According to r2SCAN+rVV10, monolayer H-MoTe2 on a polar monolayer of α-In2Se3 (2×2 on √3×√3 cells, rotated by 30°, the polar layer strained to fit) (remark: not checked against measurements) has a biaxial strain of the α-In2Se3 layer of 1.38 % and a biaxial strain of the H-MoTe2 layer of 0 %.